DFT results

LiLa$_2$Mg$_3$(01$\bar{1}$2) surface (space group R$\bar{3}$m, #166)
functional: r2SCAN
surface energy: 0.85 J/m2

ZnSi$_3$P$_2$(010) surface (space group Cmc2$_1$, #36)
functional: r2SCAN
surface energy: 0.78 J/m2